Computed values

W$_{2}$Cr in #63
functional: MACE-MPA-0 (machine-learned potential)
incompressibility: 332 GPa

SnAs$_{2}$Te$_{4}$ in #12
functional: r2SCAN+rVV10
lattice parameter along the a axis: 7.230 Å
length of lattice vector b: 4.165 Å
cell parameter along the c axis: 13.77 Å
volumetric mass density: 6.335 g/cm3
average nearest-neighbour interatomic distance: 2.928 Å
average distance d$_{avg}$ from Sn to the 6 nearest atoms: 3.102 Å

SrGaAlSe4 in P4/nbm
functional: PET-OMat-S (machine-learned potential)
elastic stiffness constant C$_{44}$: 15.36 GPa
ν (Hill average): 0.246
aggregate compressional wave velocity V$_{P}$: 3.324 km/s
v$_{t}$ (polycrystal): 1.930 km/s
Debye temperature from elastic constants: 210.6 K

CaMg$_{2}$InO in #123
functional: r2SCAN+D3(BJ)
formation energy from the elements: -1.26 eV per atom